| Compound | Case | Functional | Remark | Peak value of the total electron ionisation cross-section Q_ion [Å²] | Electron ionization (EI) cross-section peak energy [eV] |
|---|---|---|---|---|---|
| gaseous MoBr2(CO)4 | name: dibromotetracarbonylmolybdenum | binary-encounter-Bethe (BEB) theory on G0W0 levels//ωB97X-D3(BJ) | not checked against measurements | 25.9 | 74 |